Compound & Space group & Theory & Result \\
\hline
GaAl$_{3}$N$_{2}$Bi$_{2}$ & Cmm2, No. 35 & r²SCAN & formation energy from the elements -0.29 eV/atom \\
chalcopyrite AlGaP$_{2}$ & - & rSCAN & energy relative to the R3m phase 0.30 meV/atom \\